Computed values

We ran r2SCAN+rVV10 on one H2 molecule in H-free amorphous silicon oxycarbide with 9 at.% C (Si42C10O64 model) (at the bottleneck of one simulation cell, within a ring of 9 Si and 9 O, centered 2.41 Å from the nearest atom of the unperturbed glass, shortest contact H···O 2.11 Å) (remark: the glass is a bond-switching model) and found that its hop distance over the barrier is 5.4 Å, its max. net displacement of a matrix atom in the diffusion jump is 0.0 Å, its ΔE‡ for that one hop from the shallower to the deeper site (coarser settings) is 0.21 eV and its hopping barrier for that one jump from its deeper minimum, using coarser settings is 0.24 eV.

When conversion of surface-bound cyclo[CH(O)CH2CH2CHCHCH2CH2CH] to cyclo[CCH2CH2CH(O)CHCH2CH2CH] by O adatoms, with OH* as co-product, on Rh(111) is calculated with RPBE//rev-vdW-DF2, the activation energy Ea (reference: reactants adsorbed separately) is 1.22 eV.

We ran RPBE on rescaled r2SCAN geometries on O in an interstitial position in Au-Al compound AuAl2 (Fm-3m) (most stable position, O coordination: 2 Al, O source: O2(g)) (remark: not checked against measurements) and found that its heat of solution without zero-point correction is -1.39 eV and its heat of solution with the ZPE correction calculated in r2SCAN is -1.36 eV.

We ran r²SCAN on the (313) twin boundary in C54 TiSi2 (with a the shortest axis and c the longest) (remark: not checked against measurements) and found that its work of separation (W_sep) is 2.45 J m-2.

We ran rev-vdW-DF2 on the reaction Mo(N(CH3)2)2(NH2)* → Mo(N(CH3)2)(NH2)* + N(CH3)2* on Mo/N-terminated β-Mo2N(001) (remark: this method missed its lab check) and found that its forward activation barrier from the adsorbed reactant is 0.53 eV.

When the gas-phase reaction Al(acac)I2 → Al(CH3)I2 + CH3C(O)CHCO (acac: acetylacetonate) is calculated with transition-state theory on ωB97M(2)//PBE0-D3(BJ) with Lindemann falloff (remark: the same calculation in ωB97M-V missed its lab check on main-group rates; the saddle lies below the separated products; a bond opens before this saddle, over an unknown barrier), the log10(k_max / s⁻¹) at 300 °C in 100 Pa N2, with k_max an upper bound on the rate constant is -12.4.

We ran ωB97M-V//ωB97X-D3(BJ) on gaseous IrI (name: iridium monoiodide) (remark: not checked against measurements; includes a large, rough spin-orbit shift; the ion may have a lower form) and found that its ionization energy (adiabatic) is 8.65 eV.

We ran ωB97M-V//ωB97X-D3(BJ) on the SiF2Cl⁻ + F dissociation channel of isolated SiF3Cl⁻ (remark: not checked against measurements) and found that its dissociation energy (T = 0 K) is 4.23 eV.